1. α-cristobalite SiO₂(101) terminated by 4.9 non-geminal single silanol groups per nm², reaction O-SiH(NMe2)2* + H2O2 → O-Si(NMe2)2(OH)* + H2O (oxidant's insertion; following O-H* + SiH(NMe2)3 → O-SiH(NMe2)2* + HNMe2; the grafted Si is bonded to one O of the surface), 1.63 nm² cell: r2SCAN+rVV10 (remark: not checked against measurements) E_ads before reaction (negative = bound) -0.76 eV, ΔE_rxn from the separated reactants to the separated products -4.67 eV, reaction energy from separated reactants to separated products, best site found -4.76 eV, E(adsorbed products) − E(separated reactants), before desorption -5.39 eV, energy required to desorb the gaseous product 0.72 eV
2. adsorbate-free Si(001)-(2×1), reaction SiH3Cl(g) → SiH2Cl* + H* (dissociative adsorption) at neighbouring atoms of two dimers in one row (bare Si and bare Si), 2.36 nm² cell: HSE06-D3(BJ)//r2SCAN+rVV10 (remark: not checked against measurements) E_ads before reaction (negative = bound) -0.60 eV